Computed values

β-Si3N4(0001) with 6.0 OH and 6.0 NH per nm², reaction O-H* + MoCl5 → O-MoCl4* + HCl at a full inhibitor layer of (dimethylamino)trimethylsilane (bound by SiMe3(NMe2) + H* → SiC3H9* + C2H7N; 2.0 per nm²), less one molecule per cell,, 1.50 nm² cell
functional: r2SCAN+rVV10
remark: not checked against measurements; from a constrained structure, not a true saddle; the slab has a lower form
transition-state energy (relative to the separated reactants): -0.21 eV
activation barrier (from the adsorbed state): 1.16 eV
shift of the transition-state energy by the inhibitor (inhibited less uninhibited surface, each at its best site): -0.25 eV

clean W(110), reaction Ta(NMe2)5 → Ta(NMe2)4* + NMe2* (Ta(NMe2)5 = pentakis(dimethylamido)tantalum), 1.13 nm² supercell
functional: optB88-vdW//r2SCAN+rVV10
remark: r2SCAN+rVV10 missed its lab check on barriers
transition-state energy (relative to the separated reactants): -1.95 eV

hydroxylated monoclinic HfO2(-111), with 2.3 terminal OH and 2.3 bridging OH per nm², reaction aniline → NHPh* + H* (by N-H scission), 1.31 nm² cell
functional: r2SCAN+rVV10
remark: this method missed its lab check on barriers; the reference surface relaxed to a lower form; the surface rearranged as it relaxed
transition-state energy (relative to the separated reactants): -0.76 eV

clean (100)-oriented TiN surface, reaction [C6H6N]* + MoO2Cl2 → Cl* + [C6H6N]MoO2Cl at a full inhibitor layer of aniline (bound by aniline → C6H6N* + ½ H2; 4.5 per nm²), 1.78 nm² supercell
functional: r2SCAN+rVV10
remark: not checked against measurements; from a constrained structure, not a true saddle; the top may be a constrained point on the way into the layer
transition-state energy (relative to the separated reactants): 0.97 eV

clean Cu(111), reaction [C2H5O]* + RuCp2 → C5H5* + [C2H5O]Ru(C5H5) (RuCp2 = bis(cyclopentadienyl)ruthenium) at a full inhibitor layer of ethanol (bound by EtOH → C2H5O* + ½ H2; 4.7 per nm²), 1.48 nm² supercell
functional: optB88-vdW//r2SCAN+rVV10
remark: not checked against measurements; a lower path may exist; an inhibitor lifts off the surface, over an unknown barrier; from a constrained structure, not a true saddle; the true top may be higher
transition-state energy (relative to the separated reactants): 2.15 eV
activation barrier (from the adsorbed state): 2.86 eV

clean Ru(0001), reaction Hf(NMe2)4 → Hf(NMe2)3* + NMe2* (Hf(NMe2)4 = tetrakis(dimethylamido)hafnium) at a full inhibitor layer of diethyl sulfide (bound by Et2S → C2H5S* + C2H5*; 2.5 per nm²), 1.57 nm² supercell
functional: rev-vdW-DF2//r2SCAN+rVV10
remark: not checked against measurements; an unconfirmed saddle; the inhibitors move aside, over an unknown barrier
transition-state energy (relative to the separated reactants): 0.90 eV
activation barrier (from the adsorbed state): 1.64 eV
shift of the transition-state energy by the inhibitor (inhibited less uninhibited surface, each at its best site): 3.46 eV

amorphous SiO2 with 4.1 OH/nm², reaction O-[C4H12NSi]* + Ru(dmpd)2 → O-Ru(dmpd)* + [C4H12NSi]dmpd (Ru(dmpd)2 = bis(2,4-dimethylpentadienyl)ruthenium) at a full inhibitor layer of bis(dimethylamino)dimethylsilane (bound by SiMe2(NMe2)2 + H* → SiC4H12N* + C2H7N; 2.1 per nm²), less one molecule per cell,, 1.45 nm² supercell
functional: optB88-vdW//r2SCAN+rVV10
remark: not checked against measurements; from a constrained structure, not a true saddle; one patch of a glass that a learned potential made; the reference layer relaxed to a lower form; the slab has a lower form
transition-state energy (relative to the separated reactants): 3.51 eV
activation barrier (from the adsorbed state): 4.59 eV

Si40O40N18C10H14 model of amorphous SiOCN with 11 at.% hydrogen, reaction Si-C + H2 → Si-H + H-C of one molecule with one Si-C bond, at one 1.83 Å bond picked as typical, with the attacked Si bonded to 1 O, 1 N and 2 C, and the leaving C to 4 Si at angles of 105°, 107° and 117° to the bond
functional: rev-vdW-DF2 on r2SCAN+rVV10 geometries
remark: barely checked against measurements; the glass is a bond-switching model; other bonds change too; probably about 0.2 eV too low, to judge by coupled cluster on molecules
transition-state energy (relative to the free gas and the empty glass): 3.09 eV
activation barrier (from the molecule's lowest state beside the bond): 3.25 eV

clean Si(001)-2×1, reaction PH3(g) → PH2* + H* (dissociative adsorption; PH2 goes to the Si atom and H to the Ga atom) at the two atoms of one dimer (bare Si and bare Ga), 2.36 nm² cell
functional: RPBE//r2SCAN+rVV10
remark: r2SCAN+rVV10 missed its lab check on barriers
transition-state energy (relative to the separated reactants): 0.44 eV
reverse barrier: 1.33 eV

amorphous Si2N2O with 1.7 NH2, 3.4 OH and 3.4 NH per nm², reaction Ru(tmm)(CO)3 → Ru(tmm)(CO)2* + CO (Ru(tmm)(CO)3 = tricarbonyl(trimethylenemethane)ruthenium) at a full inhibitor layer of (dimethylamino)trimethylsilane (bound by SiMe3(NMe2) + H* → SiC3H9* + C2H7N; 2.5 per nm²), less one molecule per cell,, 1.18 nm² cell
functional: rev-vdW-DF2//r2SCAN+rVV10
remark: not checked against measurements; its edge-sharing tetrahedra may be unusually reactive; one patch of a glass that a learned potential made; the slab has a lower form
transition-state energy (relative to the separated reactants): 1.41 eV
activation barrier (from the adsorbed state): 1.90 eV
shift of the transition-state energy by the inhibitor (inhibited less uninhibited surface, each at its best site): 0.37 eV
reaction energy (from the separated reactants to the adsorbed products): 0.94 eV
reaction energy (from the separated reactants to the separated products): 1.18 eV

BPSG with an atomic ratio B:P:Si = 3:2:14 (modeled as Si28B6P4O75), reaction B-O + HF → B-F + H-O of one molecule with one B-O bond, single site chosen for a low-energy product: bond length 1.35 Å, B under attack bound to 3 O, departing O bound to 1 B and 1 Si with a bond angle of 134°
functional: r2SCAN+rVV10
remark: barely checked against measurements; the glass is a bond-switching model; probably about 0.2 eV too low, to judge by coupled cluster on molecules; the attacked bond doesn't fully break
transition-state energy (relative to the free gas and the empty glass): 0.65 eV
activation barrier (from the molecule's lowest state beside the bond): 1.14 eV

hydrogenated a-SiC containing 42 atom % H (Si40C44H60 supercell), reaction Si-Si + NH3 → Si-NH2 + H-Si of one molecule with one Si-Si bond, for one 2.21 Å bond taken as typical, with Si (coordinated to 3 C and 1 Si, at 88°, 100° and 115° to the bond) displaced from the attacked Si (coordinated to 1 H, 2 C and 1 Si)
functional: PBE0-D3(BJ) on r2SCAN+rVV10 geometries
remark: barely checked against measurements; the glass is a bond-switching model; other bonds change too; probably about 0.2 eV too low, to judge by coupled cluster on molecules; the attacked bond doesn't fully break
transition-state energy (relative to the free gas and the empty glass): 2.91 eV
activation barrier (from the molecule's lowest state beside the bond): 2.98 eV

Si4O5N2 glass, reaction Si-O + H2O → Si-OH + H-O of one molecule with one Si-O bond, for one representative 1.62 Å Si–O bond, attacked Si coordinated by 4 O, leaving O by 2 Si, Si–O–Si angle 128°
functional: rev-vdW-DF2 on r2SCAN+rVV10 geometries
remark: barely checked against measurements; a learned potential made the glass; probably about 0.2 eV too low, to judge by coupled cluster on molecules; the highest of 2 saddles
transition-state energy (relative to the free gas and the empty glass): 1.66 eV
activation barrier (from the molecule's lowest state beside the bond): 2.03 eV

hydroxylated m-ZrO2(-111) with 4.5 × 10¹⁴ bridging OH/cm², reaction HfCp2Cl2 → Hf(C5H5)2Cl* + Cl* (HfCp2Cl2 = dichlorobis(cyclopentadienyl)hafnium), 1.33 nm² supercell
functional: HSE06-D3(BJ)//r2SCAN+rVV10
remark: r2SCAN+rVV10 missed its lab check on barriers
transition-state energy (relative to the separated reactants): -1.82 eV

H-free amorphous silicon oxycarbide with 9 at.% C (Si42C10O64 model), reaction Si-O + HF → Si-F + H-O of one molecule with one Si-O bond, minimum from a search over such bonds
functional: rev-vdW-DF2 on r2SCAN+rVV10 geometries
remark: barely checked against measurements; the glass is a bond-switching model; probably about 0.2 eV too low, to judge by coupled cluster on molecules
transition-state energy (relative to the free gas and the empty glass): 0.07 eV

a-SiCN:H with 39 at.% H (modeled as Si36N22C28H54), reaction Si-N + HF → Si-F + H-N of one molecule with one Si-N bond, at one 1.77 Å bond picked for a low transition state, with the attacked Si bonded to 1 H and 3 N, and the leaving N to 1 H and 2 Si at angles of 114° and 126° to the bond
functional: r2SCAN on r2SCAN+rVV10 geometries
remark: barely checked against measurements; the glass is a bond-switching model; probably about 0.2 eV too low, to judge by coupled cluster on molecules; the highest of 2 saddles
transition-state energy (relative to the free gas and the empty glass): -0.19 eV
activation barrier (from the molecule's lowest state beside the bond): 0.42 eV

amorphous Ta2O5 with 4.7 OH per nm², reaction O-H* + Mo(C6H6)2 → O-Mo(C6H6)(C6H6·H)*, 1.27 nm² cell
functional: optB88-vdW//r2SCAN+rVV10
remark: r2SCAN+rVV10 missed its lab check on barriers; a lower path may exist; a structure isn't fully relaxed; one patch of a glass that a learned potential made; the slab has a lower form
transition-state energy (relative to the separated reactants): -0.23 eV

amorphous MoO3, OH coverage 4.1 nm⁻² (native MoOx model), reaction OH* + Hacac → acac* + H2O (Hacac = acetylacetone (enol)), 1.46 nm² supercell
functional: r2SCAN+rVV10
remark: this method missed its lab check on barriers; one patch of a glass that a learned potential made
transition-state energy (relative to the separated reactants): -0.54 eV

organosilicate glass (SiCOH) with two methyl groups to three Si (modelled as Si27C18O45H54), reaction Si-O + H2O → Si-OH + H-O of one molecule with one Si-O bond, at one 1.61 Å bond picked for a low transition state, with the attacked Si bonded to 4 O, and the leaving O to 2 Si at an angle of 133° to the bond
functional: r2SCAN on r2SCAN+rVV10 geometries
remark: barely checked against measurements; the glass is a bond-switching model; probably about 0.2 eV too low, to judge by coupled cluster on molecules
transition-state energy (relative to the free gas and the empty glass): 1.09 eV
activation barrier (from the molecule's lowest state beside the bond): 1.14 eV

clean Co(0001), reaction CoCp2 → C10H9Co* + H* (by C-H scission; CoCp2 = bis(cyclopentadienyl)cobalt) at a full inhibitor layer of (dimethylamino)trimethylsilane (bound by SiMe3(NMe2) → SiC5H14N* + ½ H2; 2.0 per nm²), 1.47 nm² supercell
functional: r2SCAN+rVV10
remark: not checked against measurements; the inhibitors move aside, over an unknown barrier
transition-state energy (relative to the separated reactants): -0.06 eV
activation barrier (from the adsorbed state): 0.66 eV
shift of the transition-state energy by the inhibitor (inhibited less uninhibited surface, each at its best site): 0.94 eV

SrTiO3 glass, reaction Ti-O + H2O → Ti-OH + H-O of one molecule with one Ti-O bond, minimum from a search over such bonds
functional: rev-vdW-DF2 on r2SCAN+rVV10 geometries
remark: barely checked against measurements; a learned potential made the glass; probably about 0.2 eV too low, to judge by coupled cluster on molecules; the search is unsure in glasses with a metal; the molecule may have easier ways to react; the attacked bond doesn't fully break; a higher saddle may lie on the way
transition-state energy (relative to the free gas and the empty glass): -0.36 eV

amorphous InGaZnO4 with 6.9 OH/nm², reaction [C6H5N]H* + Hf(NMe2)4 → [C6H5N]Hf(NMe2)3* + HNMe2 (Hf(NMe2)4 = tetrakis(dimethylamido)hafnium) at a full inhibitor layer of aniline (bound by aniline + OH* → C6H6N* + H2O; 4.3 per nm²), 1.16 nm² supercell
functional: rev-vdW-DF2//r2SCAN+rVV10
remark: not checked against measurements; a higher saddle may lie on the way; from a constrained structure, not a true saddle; one patch of a glass that a learned potential made; the slab has a lower form
transition-state energy (relative to the separated reactants): 2.47 eV
activation barrier (from the adsorbed state): 3.17 eV

amorphous WO3 with 4.1 OH per nm² (a model of tungsten's native oxide), reaction O-[C3H9Si]* + Ru(EtCp)2 → O-Ru(EtCp)* + [C3H9Si]EtCp (Ru(EtCp)2 = bis(ethylcyclopentadienyl)ruthenium) at a full inhibitor layer of (dimethylamino)trimethylsilane (bound by SiMe3(NMe2) + H* → SiC3H9* + C2H7N; 2.7 per nm²), 1.46 nm² cell
functional: rev-vdW-DF2//r2SCAN+rVV10
remark: not checked against measurements; from a constrained structure, not a true saddle; one patch of a glass that a learned potential made
transition-state energy (relative to the separated reactants): 4.40 eV
activation barrier (from the adsorbed state): 5.01 eV

bare Mo(110), reaction MoCp2H2 → MoH(C5H5)2* + H* (MoCp2H2 = bis(cyclopentadienyl)dihydridomolybdenum) at a full inhibitor layer of bis(dimethylamino)dimethylsilane (bound by SiMe2(NMe2)2 → SiC6H17N2* + ½ H2; 2.0 per nm²), 1.54 nm² cell
functional: rev-vdW-DF2//r2SCAN+rVV10
remark: not checked against measurements; from a constrained structure, not a true saddle; the inhibitors move aside, over an unknown barrier; the top may be a constrained point on the way into the layer
transition-state energy (relative to the separated reactants): 0.98 eV
shift of the transition-state energy by the inhibitor (inhibited less uninhibited surface, each at its best site): 3.89 eV

organosilicate glass (SiCOH) with CH3/Si = 1 (Si22C22O33H66 model), reaction Si-O + HBr → Si-Br + H-O of one molecule with one Si-O bond, at one 1.64 Å bond picked for a low transition state, with the attacked Si bonded to O at 1.61, O at 1.64, O at 1.64 and C at 1.84 Å, and the leaving O to 2 Si at an angle of 127° to the bond
functional: r2SCAN+rVV10
remark: barely checked against measurements; the glass is a bond-switching model; probably about 0.2 eV too low, to judge by coupled cluster on molecules
transition-state energy (relative to the free gas and the empty glass): 0.89 eV
activation barrier (from the molecule's lowest state beside the bond): 1.37 eV

Zn2SiO4 glass, reaction Zn-O + H2O → Zn-OH + H-O of one molecule with one Zn-O bond, at one 2.09 Å bond picked for a low product, with the attacked Zn bonded to 4 O, and the leaving O to 1 Si and 2 Zn at angles of 97° and 137° to the bond
functional: r2SCAN on r2SCAN+rVV10 geometries
remark: barely checked against measurements; a learned potential made the glass; probably about 0.2 eV too low, to judge by coupled cluster on molecules; the search is unsure in glasses with a metal; a higher saddle may lie on the way
transition-state energy (relative to the free gas and the empty glass): -0.15 eV
activation barrier (from the molecule's lowest state beside the bond): 0.70 eV

amorphous Al2O3 with 7.2 OH/nm², reaction O-H* + Ru(tmm)(CO)3 → O-Ru(CO)3(tmm·H)* (Ru(tmm)(CO)3 = tricarbonyl(trimethylenemethane)ruthenium) at a full inhibitor layer of acetic acid (bound by AcOH + OH* → C2H3O2* + H2O; 5.4 per nm²), less one molecule per cell,, 1.11 nm² supercell
functional: rev-vdW-DF2//r2SCAN+rVV10
remark: not checked against measurements; one patch of a glass that a learned potential made; the reference layer relaxed to a lower form; the slab has a lower form
transition-state energy (relative to the separated reactants): 1.52 eV
activation barrier (from the adsorbed state): 2.01 eV
shift of the transition-state energy by the inhibitor (inhibited less uninhibited surface, each at its best site): 0.83 eV
reaction energy (from the separated reactants to the adsorbed products): 1.14 eV

OSG (SiCOH) with a Si-CH2-Si to Si-O-Si ratio of 1:3 (Si32C16O48H32 cell), reaction Si-O + H2 → Si-H + H-O of one molecule with one Si-O bond, a single 1.63 Å bond, picked for its low TS energy, between the attacked Si (bound to 3 O, 1 C) and the leaving O (bound to 2 Si, bond angle 138°)
functional: PBE0-D3(BJ) on r2SCAN+rVV10 geometries
remark: barely checked against measurements; the glass is a bond-switching model; probably about 0.2 eV too low, to judge by coupled cluster on molecules
transition-state energy (relative to the free gas and the empty glass): 2.11 eV
activation barrier (from the molecule's lowest state beside the bond): 2.27 eV

amorphous TiO2 with 4.1 OH/nm², reaction [C4H9O3P]H* + MoCl5 → [C4H9O3P]MoCl4* + HCl at a full inhibitor layer of butylphosphonic acid (bound by BuPO3H2 + OH* → PC4H10O3* + H2O; 3.4 per nm²), less one molecule per cell,, 1.46 nm² supercell
functional: optB88-vdW//r2SCAN+rVV10
remark: not checked against measurements; from a constrained structure, not a true saddle; one patch of a glass that a learned potential made; the products lie above the transition state; the reference layer relaxed to a lower form
transition-state energy (relative to the separated reactants): -0.73 eV